Simulation summary

Task: estimate the r²SCAN result for VSi2 (vanadium disilicide) (space group Cmcm, No. 63).
Answer: net spin moment 0.00 μB per atom

Task: estimate the r²SCAN result for FePt2V (space group P4/mmm, No. 123).
Answer: compression modulus 213 GPa